Within r2SCAN on HSE06 geometries, fluorine incorporated on the oxygen sublattice adjacent to titanium incorporated on the gallium sublattice in beta-gallium sesquioxide (C2/m, no. 12) (charge +1, spin 1/2, on the O site with 3 Ga at a mean 1.91 Å and the Ga site with 6 O at a mean 2.00 Å, about C1 symmetry, nucleus: F with 1 Ga at 1.93 Å and 1 Ti at 2.14 Å, part of the defect, 2.14 Å from the atom with the most spin) is found to have a net spin on the atom (in its Voronoi cell) of 0.021 electrons.

Lanthanum incorporated on the zirconium sublattice adjacent to tungsten incorporated on the hafnium sublattice in ordered Hf0.5Zr0.5O2 (Pc, no. 7) (polar orthorhombic phase, Hf and Zr in alternate (001) planes, charge -2, spin 3/2, about C1 symmetry, nucleus: La with 8 O at 2.21 to 2.83 Å, part of the defect, 3.65 Å from the atom with the most spin) was studied in PBEsol on HSE06 geometries, where its net spin on the atom (in its Voronoi cell) equals 0.021 electrons.

Within DD-PBE0 on HSE06 geometries, chromium incorporated on the gallium sublattice in zinc-blende gallium monoarsenide (charge -1, spin 2, about Cs symmetry, nucleus: Ga with 4 As at 2.41 to 2.46 Å, 4.07 Å from the atom with the most spin, mean of 2 alike) is found to have a net spin on the atom (in its Voronoi cell) of 0.017 electrons.

Within DD-PBE0 on HSE06 geometries, gold incorporated on the indium sublattice in zinc-blende indium monophosphide (F-43m, no. 216) (charge +1, spin 3/2, about Td symmetry, nucleus: P with 4 In at 2.56 Å, 10.54 Å from the atom with the most spin, mean of 12 alike) (remark: the ground state is unsure) is found to have a net spin on the atom (in its Voronoi cell) of 0.011 electrons.

Within r2SCAN on HSE06 geometries, chlorine incorporated on the carbon sublattice adjacent to phosphorus incorporated on the silicon sublattice in 4H-carborundum (4H polytype, charge +1, spin 1/2, on the hexagonal site of C and the hexagonal site of Si, about Cs symmetry, nucleus: C with 4 Si at 1.86 to 1.89 Å, 4.39 Å from the atom with the most spin, mean of 2 alike) is found to have a net spin on the atom (in its Voronoi cell) of 0.013 electrons.

Cl on O's site next to Ga on Zr's site in monoclinic ZrO2 (P21/c) (charge -1, spin 1/2, on the O site with 3 Zr at a mean 2.09 Å, about C1 symmetry, nucleus: Zr with 7 O at 2.07 to 2.27 Å, 3.18 Å from the atom with the most spin) was studied in PBEsol on HSE06 geometries (remark: this charge is never the stable one), where its net spin on the atom (in its Voronoi cell) equals 0.153 electrons.

Fluorine incorporated on the oxygen sublattice adjacent to niobium incorporated on the hafnium sublattice in monoclinic hafnium(IV) oxide (P21/c, no. 14) (charge +1, spin 1/2, on the O site with 3 Hf at a mean 2.08 Å, about C1 symmetry, nucleus: Hf with 7 O at 2.04 to 2.25 Å, 3.37 Å from the atom with the most spin) was studied in DD-PBE0 on HSE06 geometries, where its net spin on the atom (in its Voronoi cell) equals 0.003 electrons.

Within DD-PBE0 on HSE06 geometries, magnesium incorporated on the aluminum sublattice adjacent to yttrium incorporated on the aluminum sublattice in alpha-aluminum(III) oxide (charge 0, spin 1/2, about C1 symmetry, nucleus: Al with 6 O at 1.80 to 1.99 Å, 1.97 Å from the atom with the most spin) is found to have a net spin on the atom (in its Voronoi cell) of -0.008 electrons.

Within r2SCAN on HSE06 geometries, Mg on C's site next to Sn on C's site in C (Fd-3m) (charge -1, spin 1/2, about C1 symmetry, nucleus: C with 4 C at 1.45 to 1.65 Å and 1 Mg at 1.84 Å, 3.07 Å from the atom with the most spin) is found to have a net spin on the atom (in its Voronoi cell) of 0.009 electrons.

An interstitial rhodium atom in wurtzite gallium mononitride (charge 0, spin 1/2, about C1 symmetry, nucleus: Rh with 3 N at 1.92 to 2.29 Å and 5 Ga at 2.21 to 2.62 Å, part of the defect and with the most spin) was studied in r2SCAN on HSE06 geometries, where its net spin on the atom (in its Voronoi cell) equals 0.559 electrons.

Chromium incorporated on the titanium sublattice in tetragonal strontium titanium trioxide (charge -1, spin 3/2, about C1 symmetry, nucleus: Ti with 6 O at 1.91 to 2.02 Å, 3.88 Å from the atom with the most spin, mean of 3 alike) was studied in PBEsol on HSE06 geometries (remark: some of the distortion may be the host's own; its structure isn't quite that of the measured centre), where its net spin on the atom (in its Voronoi cell) equals 0.032 electrons.

Hafnium incorporated on the germanium sublattice adjacent to silicon incorporated on the germanium sublattice in α-quartz germanium(IV) oxide (P3121, no. 152) (charge +1, spin 1/2, about C1 symmetry, nucleus: Hf with 4 O at 1.90 to 2.10 Å, part of the defect, 2.1 Å from the atom with the most spin) was studied in r2SCAN on HSE06 geometries (remark: HSE06, which gave the structure, may spread the hole too far), where its net spin on the atom (in its Voronoi cell) equals -0.019 electrons.

Nickel incorporated on the titanium sublattice in anatase (titanium(IV) oxide) (charge -1, spin 1/2, about D2d symmetry, nucleus: Ti with 6 O at 1.85 to 1.99 Å, 3.75 Å from the atom with the most spin, mean of 4 alike) was studied in PBEsol on HSE06 geometries, where its net spin on the atom (in its Voronoi cell) equals 0.019 electrons.

Within DD-PBE0 on HSE06 geometries, carbon incorporated on the nitrogen sublattice adjacent to silicon on the nitrogen site in β-trisilicon tetranitride (charge -1, spin 1/2, on the N site with 3 Si at a mean 1.73 Å and the N site with 3 Si at a mean 1.73 Å, about C1 symmetry, nucleus: Si with 3 N at 1.73 to 1.74 Å and 1 Si at 2.19 Å, 3.55 Å from the atom with the most spin) (remark: this charge is never the stable one) is found to have a net spin on the atom (in its Voronoi cell) of 0.022 electrons.

Within HSE06 hybrid DFT, indium on a lattice site adjacent to sulfur on a lattice site in diamond-cubic germanium (Fd-3m, no. 227) (at the measured lattice, charge 0, spin 1/2, about C3v symmetry, nucleus: Ge with 4 Ge at 2.45 to 2.46 Å, 3.92 Å from the atom with the most spin, mean of 6 alike) (remark: the cell is far too small for this state; sensitive to the k-mesh) is found to have a net spin on the atom (in its Voronoi cell) of 0.017 electrons, a net s spin on the atom (in its PAW sphere) of 0.005 electrons, a net p spin on the atom (in its PAW sphere) of 0.004 electrons and a net d spin on the atom (in its PAW sphere) of 0.001 electrons.

Within DD-PBE0 on HSE06 geometries, technetium incorporated on the magnesium sublattice in rock-salt magnesium monoxide (charge +3, spin 1, about D4h symmetry, nucleus: Tc with 6 O at 1.93 to 2.01 Å, part of the defect and with the most spin) is found to have a net spin on the atom (in its Voronoi cell) of 1.579 electrons.

Within PBEsol on HSE06 geometries, chromium incorporated on the lanthanum sublattice in hexagonal lanthanum sesquioxide (charge -2, spin 5/2, about C1 symmetry, nucleus: La with 7 O at 2.35 to 2.95 Å, 3.37 Å from the atom with the most spin, mean of 2 alike) (remark: this charge is never the stable one; the ground state is unsure) is found to have a net spin on the atom (in its Voronoi cell) of 0.032 electrons.

Within HSE06 hybrid DFT, hafnium incorporated on the aluminum sublattice adjacent to zirconium incorporated on the aluminum sublattice in wurtzite aluminium nitride (P63mc, no. 186) (charge 0, spin 1, about Cs symmetry, nucleus: Zr with 5 N at 2.09 to 2.79 Å, part of the defect and with the most spin) (remark: the ground state is unsure) is found to have a net spin on the atom (in its Voronoi cell) of 0.758 electrons, a net s spin on the atom (in its PAW sphere) of 0.049 electrons, a net p spin on the atom (in its PAW sphere) of 0.003 electrons, a net d spin on the atom (in its PAW sphere) of 0.466 electrons and a net f spin on the atom (in its PAW sphere) of 0.003 electrons.

Within HSE06 hybrid DFT, platinum on a lattice site adjacent to sulfur on a lattice site in diamond cubic elemental silicon (charge -1, spin 1/2, about Cs symmetry, nucleus: Si with 1 Pt at 2.35 Å and 3 Si at 2.35 to 2.37 Å, 2.35 Å from the atom with the most spin, mean of 2 alike) (remark: this charge is never the stable one) is found to have a net spin on the atom (in its Voronoi cell) of 0.145 electrons, a net s spin on the atom (in its PAW sphere) of 0.015 electrons, a net p spin on the atom (in its PAW sphere) of 0.045 electrons and a net d spin on the atom (in its PAW sphere) of 0.002 electrons.

Within DD-PBE0 on HSE06 geometries, niobium incorporated on the tin sublattice adjacent to zinc incorporated on the tin sublattice in rutile tin(IV) oxide (P42/mnm, no. 136) (charge +1, spin 1, about C1 symmetry, nucleus: Nb with 6 O at 1.83 to 2.10 Å, part of the defect, 4.89 Å from the atom with the most spin) is found to have a net spin on the atom (in its Voronoi cell) of -0.002 electrons.

P on Ge's site next to P on Si's site in zinc-blende SiGe (F-43m) (an ordered alloy, charge +1, spin 1/2, about C3v symmetry, nucleus: Ge with 1 P at 2.38 Å and 3 Si at 2.39 to 2.41 Å, 2.38 Å from the atom with the most spin, mean of 3 alike) was studied in HSE06 hybrid DFT, where its net spin on the atom (in its Voronoi cell) equals 0.023 electrons, its net p spin on the atom (in its PAW sphere) equals 0.004 electrons and its net d spin on the atom (in its PAW sphere) equals 0.003 electrons.

S on O's site next to Zr on Si's site in α-quartz SiO2 (P3221) (charge -1, spin 1/2, about C1 symmetry, nucleus: Si with 3 O at 1.63 Å and 1 S at 2.02 Å, 3.37 Å from the atom with the most spin) was studied in DD-PBE0 on HSE06 geometries, where its net spin on the atom (in its Voronoi cell) equals 0.047 electrons.

Silicon incorporated on the boron sublattice adjacent to a missing nitrogen atom in h-boron nitride (P63/mmc, no. 194) (at the measured lattice, charge -1, spin 1/2, about C2 symmetry, nucleus: Si with 2 N at 1.85 to 1.86 Å and 2 B at 1.96 to 1.97 Å, part of the defect and with the most spin) was studied in HSE06 hybrid DFT, where its net spin on the atom (in its Voronoi cell) equals 0.377 electrons, its net s spin on the atom (in its PAW sphere) equals 0.006 electrons, its net p spin on the atom (in its PAW sphere) equals 0.142 electrons and its net d spin on the atom (in its PAW sphere) equals 0.022 electrons.

Within HSE06 hybrid DFT, La on Hf's site next to Si on Hf's site in HfSiO4 (I41/amd) (charge -2, spin 1/2, about C1 symmetry, nucleus: La with 8 O at 2.29 to 2.46 Å, part of the defect, 3.29 Å from the atom with the most spin) is found to have a net spin on the atom (in its Voronoi cell) of 0.002 electrons and a net f spin on the atom (in its PAW sphere) of 0.001 electrons.